DFT results

According to PBEsol0, AsAu$_4$Cs$_2$P (#38) (remark: doubtful: it includes the strain energy of another functional's geometry) has a mixing energy relative to CsAu$_2$P and CsAu$_2$As in the Cmcm structure of 3.676 meV atom⁻¹.